First-principles data

monoclinic Al4 Ga1 La3 O14 Sn1 (#5) / PBEsol / ΔE_mix vs. P321 La3Ga5SnO14 and P321 La3Al5SnO14: 0.437 meV/atom